{"formula": "a Ga dangling bond (backed by two As and one O) with Si in place of the Ga near the interface of Al2O3 on Ga-terminated GaAs(001)", "case": "0.5 Å into the GaAs from interface 2, the lower cation-terminated (001) face of GaAs against Al2O3", "xc": "TASK", "remark": "one site in one model; a metastable level in HSE06; includes a wider rearrangement of the stack; the same calculation in HSE06 missed its lab check", "ε(-1/-2) − E_VBM, GaAs [eV]": 1.27}